Compound, Symmetry, Case, Method, Remark, Result
wurtzite indium(III) nitride, "P6_3mc, hexagonal", "(10-10) face, 6.1-Å-thick slab", DFT-r2SCAN, -, mean distance to the nearest neighbour 2.073 Å; distance between the film's outermost nuclei 4.127 Å; shortest distance between two atoms 2.049 Å
CdFeBr4, C2/m, "sheet, 2 layers", rVV10, -, mean distance to the nearest neighbour 2.691 Å; height between the outermost atoms 9.341 Å; mean spacing of the layers 6.208 Å
AgCuO, "P4_322, tetragonal", "(100) face, 4.4-Å-thick slab", DFT-PBEsol, -, mean distance to the nearest neighbour 1.903 Å; distance between the film's outermost nuclei 3.920 Å; shortest distance between two atoms 1.758 Å
FeTeS, Pmn21, "(100) surface, 7.2 Å film", DFT-PBEsol, doubtful, mean distance to the nearest neighbour 2.216 Å; distance between the film's outermost nuclei 5.819 Å; shortest distance between two atoms 2.077 Å
yttrium orthovanadate, "I4_1/amd, tetragonal", "(110) face, 10.1-Å-thick slab", DFT-PBEsol, -, mean distance to the nearest neighbour 1.799 Å; distance between the film's outermost nuclei 9.483 Å; shortest distance between two atoms 1.695 Å
Ag2AlSbSr, "I4mm, tetragonal", "(100) face, 4.4-Å-thick slab", DFT (LDA), -, mean distance to the nearest neighbour 2.707 Å; distance between the film's outermost nuclei 3.301 Å; shortest distance between two atoms 2.556 Å
dicalcium cuprate, "Immm, orthorhombic", "(001) face, 6.0-Å-thick slab", DFT-PBEsol, -, mean distance to the nearest neighbour 2.075 Å; distance between the film's outermost nuclei 3.866 Å; shortest distance between two atoms 1.890 Å
Cl6K5Rb, "C2/m, monoclinic", "(010) face, 13.4-Å-thick slab", DFT-PBEsol, -, mean distance to the nearest neighbour 3.068 Å; distance between the film's outermost nuclei 11.14 Å; shortest distance between two atoms 3.038 Å